Fe4SiP (P-6, no. 174); DFT (r2SCAN); maximum atomic magnetic moment μ_max 2.45 μ_B; magnetization 1.36 T; abs((N_↑ − N_↓)/(N_↑ + N_↓)) at EF 55 %; energy advantage of parallel spin alignment over the best alternative arrangement 32 meV per magnetic atom
TbZr3NbGa3 (C2/m); DFT-PBE; G-modulus 45 GPa; elastic modulus (E) 118 GPa
Mn4Cu2CdP4 (manganese copper cadmium phosphide) (Pmm2, no. 25); DFT (r2SCAN); magnetization M 0.00 μB per atom
SrCa5P4 (P-3m1); LAK; mean atomic volume 27.8 A^3/atom